{"compound": "beta-LiAg", "space_group": "Pm-3m, #221", "system": "r2SCAN structure", "method": "LAK + Boltzmann transport with a constant mean free path", "remark": "the same calculation in r2SCAN missed its lab check", "apparent carrier concentration from the magnitude of the mean Hall coefficient at 295 K [×10²² cm⁻³]": 5.19, "μH/λ at 295 K (mean free path λ in nm) [cm² V⁻¹ s⁻¹]": 1.26}
{"compound": "Ba4Bi3", "space_group": "I-43d", "system": "r2SCAN structure", "method": "PBEsol + Boltzmann transport with a constant mean free path", "remark": "the same calculation in r2SCAN missed its lab check; without dispersion, so weakly bound layers or chains may lie too far apart", "apparent carrier concentration from the magnitude of the mean Hall coefficient at 295 K [×10²² cm⁻³]": 0.431, "μH/λ at 295 K (mean free path λ in nm) [cm² V⁻¹ s⁻¹]": 3.21}
{"compound": "ScPdGa", "space_group": "Pnma, #62", "system": "r2SCAN structure, axes b < a < c", "method": "LAK + Boltzmann transport with a constant mean free path", "remark": "the same calculation in r2SCAN missed its lab check; so anisotropic that a polycrystal's value can lie far from the mean", "apparent carrier concentration from the magnitude of the mean Hall coefficient at 295 K [×10²² cm⁻³]": 6.80, "μH/λ at 295 K (mean free path λ in nm) [cm² V⁻¹ s⁻¹]": 0.695}
{"compound": "Ni2ZnGe", "space_group": "Fm-3m", "system": "r2SCAN structure", "method": "r2SCAN + Boltzmann transport with a constant mean free path", "remark": "this method missed its lab check", "apparent carrier concentration from the magnitude of the mean Hall coefficient at 295 K [×10²² cm⁻³]": 12.5, "μH/λ at 295 K (mean free path λ in nm) [cm² V⁻¹ s⁻¹]": 0.698}
{"compound": "KRh2P2", "space_group": "I4/mmm", "system": "r2SCAN structure", "method": "LAK + Boltzmann transport with a constant mean free path", "remark": "the same calculation in r2SCAN missed its lab check; so anisotropic that a polycrystal's value can lie far from the mean; numerically unsure, as it hardly conducts in one direction", "apparent carrier concentration from the magnitude of the mean Hall coefficient at 295 K [×10²² cm⁻³]": 1.36}
{"compound": "HfCo₆Ge₆", "space_group": "P6/mmm, #191", "system": "r2SCAN structure", "method": "r2SCAN + Boltzmann transport with a constant mean free path", "remark": "this method missed its lab check; the bands' parts of the mean Hall coefficient nearly cancel, so unequal scattering could change even its sign; so anisotropic that a polycrystal's value can lie far from the mean", "apparent carrier concentration from the magnitude of the mean Hall coefficient at 295 K [×10²² cm⁻³]": 3.21, "μH/λ at 295 K (mean free path λ in nm) [cm² V⁻¹ s⁻¹]": 1.22}
{"compound": "tetragonal Ni₃P", "system": "r2SCAN structure", "method": "PBEsol + Boltzmann transport with a constant mean free path", "remark": "the same calculation in r2SCAN missed its lab check; so anisotropic that a polycrystal's value can lie far from the mean", "apparent carrier concentration from the magnitude of the mean Hall coefficient at 295 K [×10²² cm⁻³]": 4.76, "μH/λ at 295 K (mean free path λ in nm) [cm² V⁻¹ s⁻¹]": 0.774}
{"compound": "Ni3Sn-type Mg₀.₇₅Cd₀.₂₅", "system": "r2SCAN structure", "method": "HSE06 + Boltzmann transport with a constant mean free path", "remark": "the same calculation in r2SCAN missed its lab check", "apparent carrier concentration from the magnitude of the mean Hall coefficient at 295 K [×10²² cm⁻³]": 3.03, "μH/λ at 295 K (mean free path λ in nm) [cm² V⁻¹ s⁻¹]": 1.42}